Formula  Space group  System  Theory  Remark  Substitution energy [eV]
Al3 Ir1 Ti2  P63/mmc  silver on the iridium site, 1 in every 6 substituted  AM05  doubtful: it includes the strain energy of another functional's geometry  1.86
In3 N2 P1  P1  sulfur on the nitrogen site (site 2 of 4), 1 in every 16 substituted  r2SCAN+SOC  doubtful  -1.17
ordered PdIn0.5Ga0.5  P63/mmc  tin on the indium site, 1 in every 8 substituted  HSE  -  -0.10
4H-Ge  -  substitutional iridium atom (site 2 of 2), 1 in every 32 substituted  optB88-vdW  doubtful: it includes the strain energy of another functional's geometry  0.95
Au3 Mg1 Pd3  P63/m  cadmium on the palladium site, 1 in every 12 substituted  PET-OMat-S (machine-learned potential)  -  -0.15
Al4 Sc1 Y1  F-43m  zirconium on the scandium site, 1 in every 8 substituted  AM05  doubtful: it includes the strain energy of another functional's geometry  -0.18
Ag1 Au5  P-6m2  platinum on the silver site, 1 in every 4 substituted  rSCAN  doubtful: it includes the strain energy of another functional's geometry  0.18
CdZn3S2Te2  Cm  Ga substituting for Zn (site 6 of 6), 1 in 12  HSE  doubtful: it includes the strain energy of another functional's geometry  1.21
Cu5 La1 Y4  P4/mmm  zirconium on the yttrium site (site 2 of 2), 1 in every 16 substituted  PET-OMat-S (machine-learned potential)  -  0.52
Ge1 Hg1 Sb2  I-42d  silicon on the germanium site, 1 in every 10 substituted  HSE  -  0.17
Nb1 S1  P-3m1  bismuth on the niobium site, 1 in every 18 substituted  GGA-PBEsol  -  4.51
4H-NbSe2  P-6m2  hafnium on the niobium site (site 3 of 3), 1 in every 12 substituted  BEEF-vdW  doubtful: it includes the strain energy of another functional's geometry  -0.60